Relaxed structures from a DFT study of vanadium (V, which isn't a vacancy) on In's site in InAl7N8 (Cm)

They can include metastable forms and reference structures, such as a clean host or a free molecule. Learned potentials proposed many of the starting structures, and made any amorphous part.

A periodic cell (Al28In3N32V, charge +2), relaxed in r2SCAN with forces of up to 0.34 eV/Å left:
64
Lattice="-5.0701 6.3149 5.4776 5.0701 6.3149 -5.4776 -5.1002 6.3149 -5.4806" pbc="T T T"
Al -0.008 11.069 -8.177
N -0.72 9.502 -7.465
Al -2.609 9.487 -7.318
Al -2.525 12.63 -7.301
N -0.6 12.63 -7.284
Al -2.609 15.772 -7.319
V -5.097 6.318 -5.473
N -3.251 6.314 -5.472
Al -0.053 6.315 -5.455
N 1.889 6.315 -5.452
Al -5.086 9.488 -5.491
N -3.161 9.483 -5.46
In -0.012 9.482 -5.481
N 2.122 9.453 -5.463
In -5.095 12.629 -5.479
N -2.981 12.63 -5.474
Al -5.087 15.772 -5.491
N -3.161 15.776 -5.46
Al -0.016 12.629 -5.421
N -5.671 7.819 -4.583
N -5.67 17.443 -4.584
N -0.721 7.774 -4.494
Al -2.588 7.931 -4.509
Al 2.501 7.868 -4.543
N -5.74 10.903 -4.465
Al -2.544 11.067 -4.517
Al -2.543 14.192 -4.517
N -5.739 14.356 -4.466
N -0.66 11.177 -4.423
N -3.188 4.718 -2.711
Al -0.026 4.766 -2.744
N 1.912 4.758 -2.741
Al -5.078 7.876 -2.699
N -3.188 7.912 -2.711
Al -0.026 7.863 -2.745
N 1.912 7.871 -2.742
Al -5.101 11.029 -2.717
N -3.166 11.049 -2.699
Al 0.016 11.026 -2.702
Al -5.101 14.23 -2.718
N -3.167 14.211 -2.699
N -0.709 6.315 -1.961
N -5.791 9.442 -1.987
Al -7.625 12.63 -1.872
Al -2.499 3.156 -1.823
N -0.578 3.169 -1.823
Al -2.591 6.315 -1.82
Al -2.5 9.474 -1.822
N -0.579 9.46 -1.823
N -5.713 12.63 -1.81
Al -2.639 12.63 -1.795
N -0.625 12.629 -1.726
N -3.135 6.315 0.032
In -5.082 9.462 -0.003
N -2.948 9.492 0.016
Al -2.569 11.077 0.935
Al -2.522 4.727 0.953
Al -2.521 7.903 0.953
Al -7.657 11.012 0.969
N -5.79 11.17 0.984
N -5.729 7.767 1.055
N -3.163 4.744 2.766
Al -5.054 7.918 2.776
N -3.164 7.886 2.766

A periodic cell (Al28In3N32V, atomic moments summing to 1.8 μB), relaxed in r2SCAN with forces of up to 0.24 eV/Å left:
64
Lattice="-5.0701 6.3149 5.4776 5.0701 6.3149 -5.4776 -5.1002 6.3149 -5.4806" pbc="T T T"
Al -0.025 11.048 -8.21
N -0.729 9.483 -7.448
Al -2.619 9.479 -7.311
Al -2.519 12.629 -7.307
N -0.597 12.63 -7.29
Al -2.62 15.781 -7.312
N -3.097 6.315 -5.471
N 1.919 6.315 -5.452
V 5.051 6.315 -5.475
Al -5.108 9.463 -5.455
N -3.163 9.48 -5.456
In -0.007 9.475 -5.481
N 2.113 9.467 -5.466
In -5.092 12.629 -5.487
N -2.979 12.63 -5.474
Al -5.109 15.797 -5.456
N -3.163 15.779 -5.457
Al -0.032 6.314 -5.445
Al -0.029 12.63 -5.436
N -0.695 7.778 -4.48
N -5.71 7.931 -4.513
Al -2.586 7.883 -4.533
Al 2.555 7.883 -4.535
N -5.748 10.928 -4.467
Al -2.546 11.055 -4.523
N -0.664 11.168 -4.45
Al -2.545 14.205 -4.522
N -5.747 14.331 -4.467
N -5.71 17.329 -4.514
N -3.185 4.715 -2.709
Al -0.023 4.757 -2.737
N 1.904 4.756 -2.729
Al -5.094 7.897 -2.732
N -3.185 7.914 -2.708
Al -0.022 7.873 -2.737
N 1.904 7.873 -2.729
Al -5.105 11.035 -2.719
N -3.18 11.043 -2.709
Al -0.009 11.067 -2.704
Al -5.105 14.224 -2.719
N -3.18 14.217 -2.709
N -0.715 6.315 -1.963
N -5.799 9.461 -1.97
N -0.673 12.63 -1.867
Al -2.499 3.157 -1.826
N -0.578 3.165 -1.82
Al -2.605 6.315 -1.828
Al -2.5 9.473 -1.826
N -0.579 9.465 -1.821
Al -7.625 12.63 -1.815
N -5.689 12.63 -1.809
Al -2.585 12.63 -1.813
N -3.145 6.315 0.029
In -5.078 9.47 -0.003
N -2.957 9.478 0.011
Al -7.656 11.061 0.945
Al -2.515 11.062 0.943
Al -2.529 4.732 0.959
N -5.734 7.777 1.027
Al -2.529 7.898 0.959
N -5.765 11.166 0.998
N -3.169 4.748 2.765
Al -5.079 7.878 2.774
N -3.169 7.883 2.765

A periodic cell (Al28In3N32V, charge -2, atomic moments summing to 2.9 μB), relaxed in r2SCAN with forces of up to 0.11 eV/Å left:
64
Lattice="-5.0701 6.3149 5.4776 5.0701 6.3149 -5.4776 -5.1002 6.3149 -5.4806" pbc="T T T"
Al -0.045 11.066 -8.224
N -0.725 9.491 -7.433
Al -2.611 9.477 -7.307
Al -2.507 12.629 -7.289
Al -2.608 15.782 -7.309
N -0.589 12.63 -7.245
N -2.93 6.315 -5.452
Al -0.094 6.315 -5.454
N 1.854 6.315 -5.453
Al -5.101 9.342 -5.466
N 2.111 9.45 -5.475
N -3.136 9.484 -5.45
In -0.002 9.479 -5.469
In -5.085 12.632 -5.473
N -2.967 12.63 -5.456
N -3.133 15.775 -5.451
Al -5.099 15.922 -5.469
Al -0.021 12.63 -5.392
N -0.678 7.791 -4.459
N -5.758 7.917 -4.463
Al -2.575 7.876 -4.537
Al 2.567 7.858 -4.53
N -5.731 10.898 -4.505
Al -2.53 11.051 -4.504
Al -2.53 14.209 -4.504
N -5.731 14.364 -4.504
N -5.762 17.341 -4.455
N -0.646 11.156 -4.425
Al -5.114 7.878 -2.752
N -3.195 4.721 -2.707
Al -0.024 4.753 -2.722
N 1.893 4.765 -2.705
N -3.195 7.908 -2.707
Al -0.024 7.876 -2.723
N 1.894 7.865 -2.706
Al -5.125 11.016 -2.745
N -3.218 11.023 -2.716
Al -5.126 14.244 -2.744
N -3.219 14.238 -2.716
Al -0.005 11.097 -2.615
N -0.718 6.314 -1.956
N -5.793 9.453 -1.959
N -0.831 12.633 -2
N -5.685 12.629 -1.854
Al -2.508 3.158 -1.831
N -0.602 3.184 -1.829
Al -2.608 6.315 -1.83
N -0.603 9.443 -1.831
Al -2.507 9.471 -1.832
Al -7.648 12.63 -1.801
Al -2.651 12.631 -1.821
N -3.13 6.315 0.031
In -5.072 9.466 0.005
N -2.96 9.496 0.001
Al -2.508 4.711 0.942
Al -2.508 7.921 0.941
Al -7.643 11.068 0.941
Al -2.508 11.086 0.95
N -5.747 11.153 1.019
N -5.716 7.79 1.051
N -3.138 4.734 2.735
N -3.14 7.897 2.735
Al -5.076 7.849 2.859
V -4.974 6.299 5.282

A periodic cell (Al28In3N32V, charge -1, atomic moments summing to 2.5 μB), relaxed in r2SCAN with forces of up to 0.13 eV/Å left:
64
Lattice="-5.0701 6.3149 5.4776 5.0701 6.3149 -5.4776 -5.1002 6.3149 -5.4806" pbc="T T T"
Al -0.03 11.063 -8.229
N -0.725 9.485 -7.442
Al -2.614 9.478 -7.307
Al -2.51 12.63 -7.299
N -0.594 12.63 -7.267
Al -2.614 15.782 -7.307
N -3.033 6.315 -5.479
N 1.904 6.315 -5.453
N -3.159 9.48 -5.453
In -0.001 9.464 -5.483
N 2.116 9.462 -5.469
In -5.083 12.63 -5.483
N -2.969 12.63 -5.463
N -3.159 15.779 -5.453
Al -0.06 6.315 -5.445
Al -5.112 9.42 -5.438
Al -0.027 12.63 -5.425
Al -5.112 15.84 -5.438
N -0.691 7.784 -4.465
Al -2.595 7.861 -4.541
Al 2.569 7.879 -4.521
N -5.74 7.96 -4.47
N -5.741 10.926 -4.479
Al -2.537 11.047 -4.517
N -0.656 11.155 -4.454
Al -2.537 14.212 -4.517
N -5.741 14.334 -4.479
N -5.741 17.299 -4.469
Al -5.1 7.882 -2.751
N -3.183 4.717 -2.704
Al -0.025 4.753 -2.729
N 1.894 4.761 -2.711
N -3.183 7.913 -2.704
Al -0.025 7.877 -2.729
N 1.894 7.869 -2.711
Al -5.109 11.026 -2.727
N -3.189 11.032 -2.711
Al -0.007 11.078 -2.698
Al -5.109 14.234 -2.728
N -3.189 14.227 -2.711
N -0.717 6.315 -1.958
N -5.795 9.459 -1.964
N -0.72 12.63 -1.959
Al -2.498 3.159 -1.826
N -0.579 3.162 -1.816
Al -2.607 6.315 -1.829
Al -2.498 9.47 -1.825
N -0.579 9.467 -1.816
Al -7.624 12.63 -1.8
N -5.676 12.63 -1.831
Al -2.598 12.63 -1.825
V -0.044 12.629 -0.084
N -3.14 6.315 0.032
In -5.071 9.481 -0.006
N -2.955 9.483 0.009
Al -7.666 11.084 0.936
Al -2.52 4.726 0.953
N -5.727 7.789 1.023
Al -2.52 7.904 0.953
Al -2.501 11.066 0.957
N -5.762 11.161 1.012
N -3.16 4.744 2.754
Al -5.077 7.867 2.778
N -3.16 7.886 2.754

A periodic cell (Al28In3N32V, charge +1, atomic moments summing to 0.9 μB), relaxed in r2SCAN with forces of up to 0.32 eV/Å left:
64
Lattice="-5.0701 6.3149 5.4776 5.0701 6.3149 -5.4776 -5.1002 6.3149 -5.4806" pbc="T T T"
Al -0.017 11.058 -8.208
N -0.722 9.494 -7.467
Al -2.612 9.481 -7.324
Al -2.519 12.629 -7.316
N -0.595 12.629 -7.299
Al -2.611 15.778 -7.325
N -3.187 6.315 -5.458
Al -0.042 6.314 -5.458
N 1.902 6.315 -5.457
V 5.054 6.315 -5.465
Al -5.09 9.488 -5.489
N -3.154 9.483 -5.467
In -0.007 9.48 -5.489
N 2.122 9.457 -5.469
N -2.979 12.629 -5.486
Al -5.09 15.772 -5.488
N -3.154 15.776 -5.467
Al -0.023 12.629 -5.436
N -5.674 7.888 -4.576
N -5.675 17.372 -4.577
N -0.707 7.776 -4.497
Al -2.585 7.907 -4.522
Al 2.537 7.873 -4.547
N -5.743 10.92 -4.474
Al -2.544 11.063 -4.526
Al -2.544 14.196 -4.526
N -5.743 14.34 -4.475
N -0.661 11.173 -4.441
Al -0.022 4.761 -2.752
Al -0.021 7.868 -2.752
N -3.187 4.715 -2.713
N 1.912 4.756 -2.745
Al -5.087 7.886 -2.73
N -3.187 7.915 -2.714
N 1.912 7.873 -2.745
Al -5.105 11.035 -2.726
N -3.176 11.045 -2.712
Al 0.001 11.057 -2.703
Al -5.104 14.225 -2.726
N -3.176 14.215 -2.712
N -0.711 6.315 -1.973
N -5.792 9.45 -1.989
Al -2.498 3.155 -1.831
N -0.576 3.167 -1.835
Al -2.598 6.315 -1.829
Al -2.498 9.475 -1.831
N -0.576 9.462 -1.834
Al -7.635 12.63 -1.834
N -5.708 12.63 -1.814
Al -2.618 12.63 -1.81
N -0.669 12.63 -1.787
N -3.14 6.315 0.025
In 0.007 6.314 -0.012
In -5.078 9.465 -0.011
N -2.948 9.487 0.008
Al -2.534 11.072 0.931
Al -2.526 4.73 0.951
N -5.731 7.771 1.036
Al -2.526 7.9 0.952
Al -7.656 11.037 0.956
N -5.778 11.168 0.981
N -3.167 4.749 2.762
Al -5.07 7.887 2.774
N -3.168 7.881 2.762

A periodic cell (Al56In7N64V, charge +2), relaxed in r2SCAN:
128
Lattice="-10.1702 -6.3149 -0.003 10.1702 -6.3149 0.003 0.0301 -6.3149 10.9582" pbc="T T T"
In -5.082 -9.46 0.003
N -2.951 -9.49 0.012
N 1.917 -9.472 0.018
N -8.35 -6.314 0.002
Al -5.11 -6.315 0.032
N -3.163 -6.315 0.023
In 0.004 -6.315 0.001
N 2.116 -6.315 0.003
Al 5.026 -6.315 0.033
N 6.987 -6.315 0.025
V 10.15 -6.315 0.012
In -5.082 -3.17 0.002
N 1.917 -3.158 0.018
N -2.95 -3.139 0.012
Al -2.583 -11.077 0.94
N -0.587 -11.136 0.896
Al 7.587 -7.866 0.943
N -0.587 -1.493 0.896
Al 2.497 -11.018 0.971
N -0.656 -8.037 1.006
Al -7.674 -7.926 0.968
Al -2.537 -7.9 0.955
Al 2.545 -7.886 0.959
N -5.805 -7.763 0.994
N 4.423 -7.788 1.014
N -5.805 -4.867 0.994
N 4.423 -4.842 1.014
Al -2.537 -4.73 0.955
Al 2.545 -4.744 0.959
N -0.655 -4.593 1.006
N -3.164 -11.073 2.744
Al 5.059 -11.075 2.748
Al -5.111 -7.871 2.745
N -3.191 -7.877 2.749
N 7.007 -7.872 2.747
N -3.191 -4.752 2.749
Al 0.003 -14.198 2.777
Al 0.003 -11.061 2.777
N 1.894 -11.034 2.764
N -8.276 -7.91 2.761
Al -0.002 -7.914 2.752
N 1.907 -7.911 2.761
Al 5.073 -7.875 2.756
Al 5.073 -4.755 2.756
Al -0.002 -4.716 2.752
N 1.908 -4.719 2.761
N -0.714 -9.491 3.486
N -5.804 -6.315 3.517
N 4.379 -6.315 3.52
N -0.713 -3.138 3.486
Al -2.608 -9.47 3.644
Al 7.562 -9.474 3.646
Al -2.507 -6.315 3.648
Al -2.502 -12.629 3.658
N -0.581 -12.629 3.659
Al 2.489 -12.629 3.663
Al -7.58 -9.481 3.656
N -5.659 -9.471 3.653
Al 2.59 -9.463 3.66
N 4.511 -9.474 3.656
N -0.579 -6.315 3.658
Al 2.488 -6.315 3.653
N -2.96 -12.63 5.48
Al -0.012 -12.629 5.521
N 1.937 -12.63 5.504
N -8.051 -9.471 5.48
Al -5.092 -9.469 5.509
N -3.135 -9.469 5.502
In 0.006 -9.463 5.468
N 2.119 -9.473 5.483
Al 5.078 -9.475 5.512
N 7.035 -9.475 5.504
In -5.066 -6.315 5.47
N -2.951 -6.315 5.482
Al -0.003 -6.314 5.517
N 1.944 -6.315 5.505
In 5.099 -6.316 5.479
In 0.005 -3.167 5.467
Al -2.528 -14.204 6.432
Al 2.564 -14.209 6.431
Al -2.528 -11.055 6.433
Al 2.565 -11.051 6.431
Al 7.647 -11.056 6.435
Al -7.607 -11.046 6.419
Al -2.522 -7.887 6.432
Al 2.563 -7.898 6.422
N -0.647 -14.102 6.487
N -0.647 -11.157 6.487
N -5.732 -10.935 6.49
N 4.446 -10.938 6.493
N -5.725 -8.007 6.49
N 4.438 -8.01 6.493
N -0.64 -7.764 6.528
N -0.64 -4.864 6.528
N -3.177 -14.226 8.245
Al 0.007 -14.184 8.225
N 1.92 -14.189 8.239
Al 5.093 -14.222 8.233
N -8.247 -11.06 8.241
Al 0.007 -11.076 8.225
N 1.92 -11.07 8.239
Al -5.094 -11.034 8.234
N -3.176 -11.033 8.246
Al 5.093 -11.038 8.234
N 1.923 -7.885 8.244
Al 5.076 -7.911 8.238
Al 0.032 -17.344 8.251
N 7.029 -11.046 8.254
N -3.141 -7.898 8.251
Al 0.032 -7.914 8.251
N -0.694 -12.63 9.003
N -5.77 -9.467 9.004
N 4.4 -9.478 9.008
Al -2.483 -15.781 9.127
N -0.562 -15.783 9.141
Al 2.517 -15.772 9.124
Al -7.604 -12.63 9.089
Al -2.582 -12.63 9.123
Al 2.608 -12.63 9.126
N 4.531 -12.63 9.142
Al -2.483 -9.477 9.127
N -0.562 -9.476 9.14
Al 2.517 -9.488 9.124
N -5.695 -12.63 9.164
Al 7.55 -12.629 9.161
N -0.6 -6.314 9.239
Al 0.023 -9.481 10.95
Al 0.023 -15.778 10.95

A periodic cell (Al56In7N64V, atomic moments summing to 1.8 μB), relaxed in r2SCAN:
128
Lattice="-10.1702 -6.3149 -0.003 10.1702 -6.3149 0.003 0.0301 -6.3149 10.9582" pbc="T T T"
In -5.079 -9.465 0.004
N -2.959 -9.479 0.01
Al -0.018 -9.493 0.029
N 1.928 -9.468 0.024
N -8.196 -6.315 0.005
Al -5.115 -6.315 0.033
N -3.158 -6.315 0.028
In 0.005 -6.315 0.001
N 2.116 -6.315 0.006
Al 5.062 -6.315 0.036
N 7.015 -6.315 0.027
V 10.138 -6.315 0.004
In -5.079 -3.165 0.004
N -2.959 -3.151 0.01
N 1.928 -3.162 0.024
Al -0.018 -3.137 0.028
Al -2.517 -11.064 0.945
Al 2.503 -11.067 0.946
Al -7.667 -7.878 0.942
Al 7.653 -7.88 0.948
N -0.618 -11.026 0.964
N -0.656 -8.021 1.011
Al -2.534 -7.898 0.955
Al 2.549 -7.893 0.955
N -5.774 -7.771 1.006
N 4.428 -7.781 1.015
N -5.775 -4.858 1.005
N 4.428 -4.848 1.015
Al -2.534 -4.731 0.955
Al 2.549 -4.737 0.955
N -0.656 -4.609 1.01
N -0.618 -1.603 0.963
Al 5.064 -11.071 2.75
Al -0.005 -11.05 2.741
Al -5.106 -7.873 2.747
Al 10.165 -7.895 2.744
N -3.167 -11.071 2.754
N 1.906 -11.031 2.768
N -8.265 -7.914 2.764
N -3.185 -7.876 2.758
Al -0.005 -7.914 2.752
N 1.909 -7.91 2.763
Al 5.083 -7.875 2.754
N 7.003 -7.874 2.757
N -3.185 -4.754 2.757
Al 5.083 -4.754 2.755
Al -0.005 -4.715 2.752
N 1.909 -4.72 2.764
N -0.708 -9.481 3.508
N -5.798 -6.315 3.523
N 4.383 -6.315 3.523
N -0.708 -3.149 3.508
Al -2.598 -9.473 3.646
Al 7.572 -9.472 3.649
Al -2.497 -6.315 3.649
Al -2.489 -12.63 3.654
N -0.572 -12.63 3.668
Al 2.483 -12.63 3.653
Al -7.577 -9.473 3.65
N -5.654 -9.472 3.66
Al 2.593 -9.472 3.653
N 4.516 -9.472 3.663
N -0.573 -6.315 3.662
Al 2.493 -6.315 3.651
In -5.065 -12.63 5.476
N -2.953 -12.63 5.485
Al -0.007 -12.63 5.516
N 1.946 -12.63 5.507
N -8.04 -9.472 5.482
Al -5.091 -9.473 5.514
N -3.137 -9.469 5.502
In 0.017 -9.47 5.474
N 2.13 -9.473 5.485
Al 5.079 -9.471 5.516
N 7.033 -9.475 5.505
In -5.063 -6.315 5.475
N -2.951 -6.315 5.482
Al -0.005 -6.315 5.519
N 1.946 -6.315 5.504
In 0.017 -3.16 5.474
Al -2.524 -14.208 6.435
Al 2.565 -14.21 6.436
Al -2.524 -11.052 6.435
Al 7.652 -11.055 6.439
Al -7.608 -11.049 6.433
Al 2.565 -11.049 6.436
Al -2.518 -7.889 6.436
Al 2.562 -7.896 6.436
N -0.645 -14.097 6.493
N -0.645 -11.162 6.493
N -5.729 -10.938 6.493
N 4.446 -10.937 6.497
N -5.725 -8.007 6.494
N 4.441 -8.007 6.496
N -0.639 -7.775 6.508
N -0.64 -4.855 6.508
N -3.168 -14.225 8.245
Al 0.009 -14.19 8.235
N 1.924 -14.19 8.243
N -8.245 -11.064 8.239
Al 0.009 -11.069 8.235
N 1.924 -11.07 8.243
Al -5.088 -11.036 8.239
N -3.167 -11.035 8.245
Al 5.1 -11.035 8.24
N 7.02 -11.04 8.249
Al -5.071 -7.909 8.237
N -3.15 -7.904 8.246
N 1.925 -7.882 8.242
Al 5.082 -7.909 8.242
Al 10.184 -11.072 8.261
Al 0.014 -7.873 8.257
N -0.694 -12.63 9.004
N -5.773 -9.469 9.005
N 4.397 -9.476 9.008
Al -2.476 -15.787 9.133
N -0.557 -15.784 9.142
Al 2.507 -15.785 9.133
Al -7.604 -12.63 9.149
Al -2.582 -12.63 9.133
Al 2.61 -12.63 9.133
N 4.531 -12.629 9.145
Al 7.614 -12.63 9.15
Al -2.475 -9.473 9.133
N -0.557 -9.476 9.141
Al 2.507 -9.476 9.133
N -0.647 -6.315 9.105
N -5.668 -12.63 9.152

A periodic cell (Al56In7N64V, charge -1, atomic moments summing to 2.4 μB), relaxed in r2SCAN with forces of up to 0.12 eV/Å left:
128
Lattice="-10.1702 -6.3149 -0.003 10.1702 -6.3149 0.003 0.0301 -6.3149 10.9582" pbc="T T T"
In -5.082 -9.467 0.006
N -2.967 -9.479 0.009
Al -0.023 -9.516 0.044
N 1.93 -9.466 0.027
N -8.109 -6.313 0
Al -5.134 -6.315 0.035
N -3.166 -6.315 0.029
In 0.001 -6.314 0.004
N 2.112 -6.315 0.007
Al 5.072 -6.314 0.039
N 7.02 -6.315 0.024
In -5.083 -3.163 0.006
N -2.969 -3.152 0.009
N 1.932 -3.164 0.027
Al -0.022 -3.106 0.04
Al 2.498 -11.083 0.943
Al -7.675 -7.859 0.938
Al -2.499 -11.062 0.956
N -0.641 -10.983 1.008
N -0.658 -8.015 1.01
Al -2.536 -7.9 0.953
Al 2.545 -7.895 0.954
Al 7.668 -7.883 0.959
N -5.766 -7.78 1.014
N 4.425 -7.777 1.017
N 4.425 -4.852 1.017
N -5.765 -4.849 1.014
Al -2.535 -4.729 0.952
Al 2.545 -4.734 0.954
N -0.657 -4.611 1.007
N -0.647 -1.649 1.012
Al -0.005 -11.062 2.726
Al -5.102 -7.875 2.748
Al 10.164 -7.882 2.729
N -3.179 -11.072 2.764
Al 5.069 -11.069 2.751
N 1.913 -11.032 2.776
N -8.258 -7.913 2.772
N -3.18 -7.877 2.763
Al -0.01 -7.922 2.753
N 1.907 -7.912 2.764
Al 5.079 -7.874 2.757
N 6.99 -7.873 2.768
N -3.179 -4.753 2.762
Al 5.079 -4.755 2.757
Al -0.01 -4.707 2.751
N 1.907 -4.718 2.765
N -0.703 -9.484 3.521
N -5.791 -6.315 3.527
N 4.374 -6.315 3.526
N -0.704 -3.147 3.521
Al -7.58 -9.467 3.649
Al -2.59 -9.478 3.648
Al -2.486 -12.63 3.654
N -0.574 -12.629 3.685
Al 2.485 -12.63 3.65
N -5.655 -9.472 3.663
Al 2.591 -9.477 3.652
N 4.515 -9.472 3.665
Al 7.579 -9.467 3.651
Al -2.49 -6.315 3.651
N -0.569 -6.314 3.66
Al 2.485 -6.315 3.65
In -5.065 -12.63 5.475
N -2.955 -12.63 5.489
Al -0.009 -12.63 5.518
N 1.946 -12.63 5.511
In -10.148 -9.467 5.469
N -8.035 -9.471 5.484
Al -5.092 -9.473 5.513
N -3.14 -9.472 5.505
In 0.023 -9.477 5.474
N 2.136 -9.475 5.487
Al 5.078 -9.471 5.516
N 7.03 -9.473 5.507
In -5.059 -6.316 5.479
N -2.947 -6.315 5.485
Al -0.008 -6.316 5.521
N 1.946 -6.315 5.502
Al -2.523 -14.207 6.438
Al 2.564 -14.21 6.438
Al -2.523 -11.052 6.438
Al 7.657 -11.052 6.44
Al -7.608 -11.049 6.434
Al 2.565 -11.05 6.438
Al -2.511 -7.893 6.438
Al 2.563 -7.896 6.437
N -0.644 -14.095 6.499
N -0.645 -11.165 6.499
N -5.727 -10.938 6.491
N 4.445 -10.938 6.497
N -5.726 -8.007 6.494
N 4.444 -8.007 6.494
N -0.634 -7.787 6.497
N -0.637 -4.843 6.493
N -3.167 -14.228 8.245
Al 0.005 -14.193 8.242
N 1.923 -14.19 8.246
N -8.241 -11.061 8.231
Al 0.004 -11.068 8.242
N 1.923 -11.07 8.245
Al -5.088 -11.038 8.239
N -3.168 -11.033 8.245
Al 5.096 -11.032 8.241
N 7.009 -11.033 8.244
Al -5.075 -7.913 8.238
N -3.162 -7.912 8.241
N 1.932 -7.885 8.233
Al 5.083 -7.907 8.241
Al 0.014 -4.763 8.25
Al 0.017 -7.866 8.258
N -0.699 -12.631 9.006
N -5.777 -9.471 9.004
N 4.394 -9.474 9.007
N -0.689 -6.314 8.999
Al -2.473 -15.79 9.137
N -0.557 -15.783 9.141
Al 2.501 -15.791 9.138
N -5.657 -12.63 9.141
Al -2.589 -12.63 9.136
Al 2.608 -12.63 9.137
N 4.529 -12.63 9.145
Al 7.609 -12.63 9.134
Al -2.474 -9.47 9.137
N -0.56 -9.479 9.139
Al 2.501 -9.469 9.138
Al -7.607 -12.631 9.16
V -0.02 -6.32 10.877

A periodic cell (Al56In7N64V, charge +1, atomic moments summing to 0.9 μB), relaxed in r2SCAN:
128
Lattice="-10.1702 -6.3149 -0.003 10.1702 -6.3149 0.003 0.0301 -6.3149 10.9582" pbc="T T T"
In -5.077 -9.461 0.004
N -2.947 -9.487 0.013
Al -0.008 -9.475 0.004
N 1.926 -9.468 0.021
N -8.291 -6.307 0.016
Al -5.105 -6.314 0.03
N -3.156 -6.315 0.029
N 2.119 -6.313 0.006
Al 5.044 -6.313 0.034
N 7.003 -6.313 0.027
V 10.134 -6.309 0.012
In -5.08 -3.168 0.002
Al -0.007 -3.152 0.004
N 1.926 -3.156 0.021
N -2.951 -3.144 0.012
Al -2.54 -11.072 0.941
N -0.58 -11.076 0.92
Al 7.621 -7.872 0.944
N -0.602 -1.552 0.904
Al 2.502 -11.043 0.96
N -0.651 -8.031 1.007
Al -7.673 -7.892 0.955
Al -2.529 -7.899 0.955
Al 2.55 -7.888 0.957
N -5.791 -7.763 0.997
N 4.429 -7.784 1.012
N -5.79 -4.866 0.997
N 4.429 -4.843 1.012
Al -2.531 -4.731 0.954
Al 2.55 -4.738 0.957
N -0.652 -4.598 1.004
Al -0.005 -14.202 2.745
N -3.158 -11.072 2.745
Al 5.06 -11.073 2.748
Al -5.11 -7.871 2.744
Al -0.001 -7.913 2.75
Al -0.002 -4.716 2.747
Al 0 -11.056 2.758
N 1.9 -11.03 2.766
N -8.275 -7.912 2.761
N -3.189 -7.876 2.751
N 1.911 -7.91 2.764
Al 5.081 -7.876 2.753
N 7.008 -7.873 2.75
N -3.19 -4.754 2.751
Al 5.083 -4.752 2.752
N 1.909 -4.719 2.763
N -0.709 -9.487 3.493
N -5.802 -6.315 3.519
N 4.388 -6.314 3.521
N -0.711 -3.141 3.488
Al -2.602 -9.47 3.642
Al 7.566 -9.475 3.644
Al -2.499 -6.315 3.644
Al -2.494 -12.63 3.655
N -0.575 -12.631 3.66
Al 2.485 -12.63 3.658
Al -7.577 -9.476 3.65
N -5.655 -9.472 3.657
Al 2.595 -9.466 3.656
N 4.516 -9.472 3.661
N -0.574 -6.314 3.659
Al 2.497 -6.314 3.651
In -5.067 -12.629 5.477
N -2.953 -12.63 5.481
Al -0.007 -12.632 5.519
N 1.944 -12.63 5.504
N -8.047 -9.474 5.478
Al -5.091 -9.472 5.512
N -3.135 -9.469 5.498
In 0.011 -9.467 5.471
N 2.125 -9.47 5.483
Al 5.08 -9.472 5.516
N 7.036 -9.478 5.501
In -5.065 -6.316 5.471
N -2.951 -6.316 5.477
Al -0.005 -6.316 5.518
N 1.944 -6.315 5.503
In 0.009 -3.166 5.469
Al -2.528 -14.209 6.432
Al 2.563 -14.212 6.433
Al -2.528 -11.052 6.432
Al 7.647 -11.059 6.436
Al -7.609 -11.048 6.427
Al 2.565 -11.048 6.433
Al -2.521 -7.888 6.433
Al 2.563 -7.896 6.431
N -0.647 -14.101 6.489
N -0.647 -11.163 6.489
N -5.733 -10.937 6.494
N 4.446 -10.938 6.495
N -5.726 -8.008 6.491
N 4.44 -8.007 6.496
N -0.64 -7.77 6.52
N -0.642 -4.865 6.523
N -3.171 -14.223 8.245
Al 0.011 -14.188 8.229
N 1.925 -14.192 8.241
N -8.252 -11.065 8.242
Al 0.012 -11.077 8.229
N 1.926 -11.068 8.241
Al -5.09 -11.035 8.238
N -3.17 -11.037 8.245
Al 5.099 -11.036 8.236
Al -5.072 -7.909 8.233
N -3.144 -7.903 8.248
N 1.924 -7.878 8.247
Al 5.08 -7.909 8.241
Al 0.017 -17.377 8.261
N 7.026 -11.043 8.251
Al 0.023 -7.893 8.256
N -0.693 -12.632 9.002
N -5.77 -9.468 9.005
N 4.402 -9.477 9.009
Al -2.48 -15.783 9.13
N -0.559 -15.786 9.137
Al 2.514 -15.78 9.128
Al -7.611 -12.626 9.134
Al -2.58 -12.631 9.132
Al 2.608 -12.63 9.13
N 4.531 -12.63 9.142
Al -2.479 -9.477 9.13
N -0.558 -9.48 9.136
Al 2.516 -9.48 9.128
N -5.686 -12.629 9.16
Al 7.582 -12.631 9.155
N -0.637 -6.33 9.182
In 0.037 -12.629 10.955
